Calculated properties

crystal & space group & method & modulus of elasticity in shear [GPa] & tensile modulus [GPa] \\
\hline
BaP3 & C2/m & r²SCAN+rVV10 & 27 & 68 \\
Fe5Ni7 & P4/mmm & DFT (r2SCAN) & 95 & 245 \\
Al3CrO6 & R3 & r²SCAN+U & 152 & 379 \\
LuWO4 & P2/c & r²SCAN+U+rVV10 & 78 & 204 \\
CaAs2P & P-1 & r²SCAN+rVV10 & 33 & 81 \\
Ca5(BO3)3F & No. 8 & DFT (r2SCAN) & 37 & 97 \\
Ba2V3O9 & No. 4 & r²SCAN+U & 31 & 77 \\
Ga8BiSb7 & No. 216 & r²SCAN+rVV10 & 34 & 83 \\